Calculated properties

polar orthorhombic (Pca21) ZrO2 with Al on 6.25% of the cation sites and compensating vacancies on 1.56% of the O sites, single-domain (111) epitaxial film at -1% in-plane biaxial strain, single Zr30Al2O63 SQS, 1 ∥ long axis, 3 ∥ polarization defined relative to the fluorite phase by DFT (PBEsol) (remark: not checked against measurements) => stiffness coefficient C11 331 GPa, stiffness coefficient C22 376 GPa, stiffness coefficient C33 377 GPa, stiffness coefficient C23 128 GPa, stiffness coefficient C13 118 GPa, stiffness coefficient C12 141 GPa
AlN in the B4 (wurtzite) structure, (0001) film strained biaxially by 0%, no domain walls by DFT-LDA (remark: not checked against measurements) => stiffness coefficient C11 397 GPa, stiffness coefficient C12 144 GPa, stiffness coefficient C13 112 GPa, stiffness coefficient C33 371 GPa, stiffness coefficient C44 116 GPa
AlN (wurtzite), In content 8.33% of cation sites, (0001) thin film under 0% biaxial strain, one quasirandom Al44In4N48 supercell, monodomain state by r2SCAN+rVV10 (remark: not checked against measurements) => stiffness coefficient C11 386 GPa, stiffness coefficient C12 138 GPa, stiffness coefficient C13 107 GPa, stiffness coefficient C33 372 GPa, stiffness coefficient C44 113 GPa
polar orthorhombic (Pca21) Hf0.5Zr0.5O2, single-domain (101) epitaxial film at -2% in-plane biaxial strain, single Hf16Zr16O64 SQS, 1 ∥ long axis, 3 ∥ polarization defined relative to the fluorite phase by DFT (r2SCAN) (remark: not checked against measurements) => stiffness coefficient C11 414 GPa, stiffness coefficient C22 396 GPa, stiffness coefficient C33 398 GPa, stiffness coefficient C23 137 GPa, stiffness coefficient C13 124 GPa, stiffness coefficient C12 174 GPa
polar Pca2₁ phase of HfO2 with 3.12 cat.% Al and 3.12 cat.% V, 0 GPa, Hf30AlVO64 quasirandom supercell, single configuration, single domain, 1-axis on the long axis, 3-axis on the polarization vector as defined from cubic fluorite by DFT-LDA (remark: not checked against measurements) => stiffness coefficient C11 362 GPa, stiffness coefficient C22 390 GPa, stiffness coefficient C33 391 GPa, stiffness coefficient C23 127 GPa, stiffness coefficient C13 109 GPa, stiffness coefficient C12 136 GPa
wurtzite Al0.75Sc0.25N:Si with 6.25% cation-site substitution and 2.08% of cation sites vacant for charge compensation, fully relaxed, single Al32Sc12Si3N48 SQS, single domain by hybrid DFT (HSE06) (remark: not checked against measurements) => stiffness coefficient C11 326 GPa, stiffness coefficient C12 144 GPa, stiffness coefficient C13 119 GPa, stiffness coefficient C33 240 GPa, stiffness coefficient C44 102 GPa
polar orthorhombic (Pca21) ZrO2 with Y on 6.25% of the cation sites and compensating vacancies on 1.56% of the O sites, with the dopants filling adjacent cation planes in turn, normal to the polar phase's b axis, stress-free, Zr30Y2O63 cell, single domain, axis 1 the long one and 3 along the polarization as counted from fluorite by r2SCAN+rVV10 (remark: not checked against measurements) => stiffness coefficient C11 359 GPa, stiffness coefficient C22 371 GPa, stiffness coefficient C33 363 GPa, stiffness coefficient C23 120 GPa, stiffness coefficient C13 108 GPa, stiffness coefficient C12 141 GPa
polar orthorhombic (Pca21) ZrO2 with In on 6.25% of the cation sites and compensating vacancies on 1.56% of the O sites, (001) film at +2% biaxial strain, one quasi-random Zr30In2O63 cell, single domain, axis 1 the long one and 3 along the polarization as counted from fluorite by DFT (r2SCAN) (remark: not checked against measurements) => stiffness coefficient C11 209 GPa, stiffness coefficient C22 345 GPa, stiffness coefficient C33 346 GPa, stiffness coefficient C23 108 GPa, stiffness coefficient C13 64 GPa, stiffness coefficient C12 61 GPa
polar orthorhombic (Pca21) HfO2 with La on 6.25% of the cation sites and compensating vacancies on 1.56% of the O sites, single-domain (001) epitaxial film at -1% in-plane biaxial strain, single Hf30La2O63 SQS, 1 ∥ long axis, 3 ∥ polarization defined relative to the fluorite phase by r2SCAN+rVV10 (remark: not checked against measurements) => stiffness coefficient C11 405 GPa, stiffness coefficient C22 380 GPa, stiffness coefficient C33 394 GPa, stiffness coefficient C23 137 GPa, stiffness coefficient C13 129 GPa, stiffness coefficient C12 165 GPa
wurtzite BeO with Zn on 4.17% of the cation sites, stress-free, one quasi-random Be46Zn2O48 cell, single domain by DFT-LDA (remark: not checked against measurements) => stiffness coefficient C11 442 GPa, stiffness coefficient C12 136 GPa, stiffness coefficient C13 102 GPa, stiffness coefficient C33 483 GPa, stiffness coefficient C44 135 GPa
AlN (wurtzite), Y content 50% of cation sites, fully relaxed, single Al24Y24N48 SQS, single domain by hybrid DFT (HSE06) (remark: not checked against measurements) => stiffness coefficient C11 207 GPa, stiffness coefficient C12 123 GPa, stiffness coefficient C13 114 GPa, stiffness coefficient C33 172 GPa, stiffness coefficient C44 79 GPa
wurtzite AlN with C and O substituting for 4.17% and 4.17% of the anions, respectively, monodomain state, Al48C2N44O2 cell at its equilibrium lattice parameters by DFT (r2SCAN) (remark: not checked against measurements) => stiffness coefficient C11 397 GPa, stiffness coefficient C12 136 GPa, stiffness coefficient C13 105 GPa, stiffness coefficient C33 365 GPa, stiffness coefficient C44 120 GPa